Computed values

In the lab, PbO2 (P42/mnm) shows a cohesive energy of 970.7 kJ/mol, or 3.354 eV per atom (298.15 K, atomisation enthalpy at 298 K). In the lab, PbO2 (plattnerite (tetragonal), P42/mnm) shows a density of 9.4 g/cm³. At the DFT-r2SCAN level, lead(IV) oxide (PbO2) in P-1, triclinic shows a density of 8.58 g/cc, a formation energy ΔE_cp relative to the most competing phases of 74 meV atom⁻¹ and an E_coh of 3.72 eV/atom. According to DFT-r2SCAN, As12Ga11Tl in P3m1, trigonal has an average volume per atom of 23.3 Å³/atom. In experiments on MgSe (zinc blende, F-43m), the band gap is 4.05 eV (300 K). At the DD-r2SCANH with spin-orbit coupling level, NiAs-type magnesium selenide shows a calculated energy band gap of 3.91 eV. According to DFT-r2SCAN, B3Li3O12Te2 in Ia-3d, cubic has a net spin moment of 0.00 μB/atom. According to DFT-r2SCAN, CaBe2Ge2-type Ir2NdSi2(112) surface has a work function of 4.07 eV. According to r2SCAN+rVV10, H6N4O13 in P-1, triclinic has a hole self-trapping energy of 1.28 eV and a hole polaron level above the VBM of 2.59 eV. According to DFT-r2SCAN, CoP3Si3(100) surface in Cm, monoclinic (NM calculation) (remark: may be polar) has a surface energy of 1.40 J m⁻². According to DFT-r2SCAN, O9Pr4Sr3 in P-3m1, trigonal has an average volume per atom of 16.6 Å³/atom. At the DFT-r2SCAN level, Fe3MnPd4 in P4mm, tetragonal (remark: the magnetic order is undecided) shows a net spin moment of 0.00 μB/atom. According to r2SCAN, against HSE06's band edges, potassium at an interstitial site in LT-zirconium(IV) molybdate has a donor level below the CBM of 0.71 eV and a min(E_T − E_V, E_C − E_T) for the deepest defect level of 0.71 eV. According to DFT-PBEsol, C5Hf2Sc4 in C2/m, monoclinic has a modulus of rigidity of 105 GPa and a tensile modulus of 251 GPa. At the DFT-r2SCAN level, Al2Ni6Zr3 in R-3m, rhombohedral shows a mean E_vac for a set of vacancies of 1.18 eV. According to DFT-r2SCAN, N3PaSr2(131) surface in C2/m, monoclinic has a surface energy of 0.73 J m⁻². According to DFT-r2SCAN, Co3Cu4 in I4/mmm has an average volume per atom of 11.2 Å³/atom. At the r2SCAN+rVV10 level, potassium bismuth disulfide (KBiS2) in Fd-3m, cubic shows a net spin moment of 0.00 μB/atom. At the r2SCAN+U ΔSCF level, B2HfO6Sr in R-3, rhombohedral shows a Eu²⁺ Stokes shift of 0.26 eV. At the the study of a defect (r2SCAN, against HSE06's band edges, with one trapped carrier's self-interaction removed) level, a silicon-for-phosphorus substitution in KMgP in P4/nmm, tetragonal shows a formation energy of the defect with the Fermi level at mid-gap, under growth conditions that favour it of 0.75 eV, a peak position of the acceptor luminescence band of 1.06 eV and a classical capture barrier of 0.85 eV. At the RPBE level, the (001) surface of ScHfAsP in P4/nmm (slab: large) shows an E_ads of OH (RPBE) of -0.42 eV, an E_ads of H2O (RPBE) of -0.37 eV and a ΔE_OH* − ΔE_H2O* calculated with RPBE of -0.05 eV. According to r2SCAN+rVV10, Cd12GdHg3PS15 in R3m, rhombohedral has a density of 5.34 g/cc, a formation energy ΔE_cp relative to the most competing phases of 96 meV atom⁻¹ and an E_coh of 2.95 eV/atom. According to r2SCAN+rVV10, Ba2XeO6 in P-3m1 has a density of 6.34 g/cc, a formation energy ΔE_cp relative to the most competing phases of 207 meV atom⁻¹ and an E_coh of 3.67 eV/atom. According to r2SCAN, harmonic, cubic molybdenum monocarbide in Fm-3m, cubic has a frequency of the lowest-lying optic mode at the Brillouin-zone centre (r²SCAN, imaginary taken as negative) of 356 cm-1, a highest Γ-point phonon frequency without LO-TO splitting (r2SCAN) of 356 cm-1, an ω_min at cell-doubling q-points (r2SCAN, negative if imaginary) of -133 cm-1, a most negative vibrational frequency with the r2SCAN meta-GGA (0 if all frequencies are real) of -133 cm-1 and a maximum phonon frequency (r2SCAN) of 684 cm-1. At the DFT-r2SCAN level, RbBiO3 in Pnma shows a density of 6.47 g/cc, a formation energy ΔE_cp relative to the most competing phases of 83 meV atom⁻¹ and an E_coh of 3.49 eV/atom. Experiment gives W2B (I4/mcm) a formation enthalpy of -65.3 kJ/mol (tetragonal C16 CuAl2-type, 298 K). At the DFT-r2SCAN level, tungsten hemiboride (W2B) in I4/mcm, tetragonal shows a ΔH_f of -0.27 eV/atom. According to DFT-r2SCAN, Nb2O7Zr in C2/c, monoclinic has a ΔH_f of -3.13 eV/atom.